Simulation summary

compound & space group & case & functional & remark & result \\
\hline
β-silicon nitride & - & B–Mg complex (B$_{\mathrm{Si}}$–Mg$_{\mathrm{Si}}$) & r²SCAN & - & transition level above valence band (0/-2) 0.47 eV; transition level above valence band (-2/-3) 2.07 eV \\
monoclinic hafnia & - & Al–Ca complex (Al$_{\mathrm{Hf}}$–Ca$_{\mathrm{Hf}}$) & r²SCAN & the host may rearrange around Al_Hf–Ca_Hf(0); the host may rearrange around Al_Hf–Ca_Hf(-1) & transition level above valence band (0/-1) 0.05 eV \\
monoclinic KHfS$_2$F & P2$_1$/m, No. 11 & vanadium substituting for Hf & HSE & - & transition level above valence band (+1/0) 0.34 eV; transition level below conduction band (+1/0) 2.41 eV; transition level above valence band (0/-1) 1.12 eV; transition level below conduction band (0/-1) 1.63 eV; transition level above valence band (-1/-2) 2.74 eV; transition level below conduction band (-1/-2) 0.01 eV \\
chalcopyrite CuBS$_2$ & - & Ho substituting for Cu & r²SCAN with HSE06 band edges & further charges may be stable; 4f levels left out & transition level above valence band (+2/0) 1.82 eV; transition level below conduction band (+2/0) 0.94 eV \\
tetragonal germanium disulfide & I$\bar{4}$2d, No. 122 & S vacancy & r²SCAN with HSE06 band edges & - & transition level above valence band (+2/0) 0.85 eV; transition level below conduction band (+2/0) 2.85 eV; transition level above valence band (0/-1) 2.28 eV; transition level below conduction band (0/-1) 1.42 eV; transition level above valence band (-1/-2) 2.60 eV; transition level below conduction band (-1/-2) 1.10 eV \\
diamond cubic Si & Fd-3m & S on Si's site next to a vacancy of Si & HSE & - & transition level above valence band (+1/0) 0.56 eV; transition level below conduction band (+1/0) 0.58 eV; transition level above valence band (0/-1) 1.05 eV; transition level below conduction band (0/-1) 0.09 eV \\
monoclinic HZO & Pc, No. 7 & Sr–Y complex (Sr$_{\mathrm{Hf}}$–Y$_{\mathrm{Zr}}$), ordered alloy & HSE & the host may rearrange around Sr_Hf–Y_Zr(+1); the host may rearrange around Sr_Hf–Y_Zr(0) & transition level above valence band (+1/0) 0.67 eV; transition level below conduction band (+1/0) 4.91 eV \\
Al2CS & I-42d & C vacancy & r²SCAN with HSE06 band edges & further charges may be stable & transition level above valence band (+2/+1) 1.64 eV; transition level below conduction band (+2/+1) 0.89 eV; transition level above valence band (+1/0) 2.00 eV; transition level below conduction band (+1/0) 0.52 eV \\